Si–O bond cleavage in Si(OH)<sub>2</sub>F-OSi(OH)<sub>3</sub> (a cluster model of SiO<sub>2</sub>) by aqueous F⁻ in the presence of NH<sub>4</sub>⁺, 3 additional explicit water molecules, 1 M preassociated etchant, associative pathway | ωB97M-V/SMD//B3LYP-D4 (remark: this method missed its lab check; the change with temperature is unreliable) | Δ‡G at 80 °C (greatest increase from the reactants or any preceding local minimum): 62.9 kJ/mol | log₁₀(k<sub>TST</sub>/s⁻¹) per bond (80 °C, [preassociated etchant] = 1 M): 3.6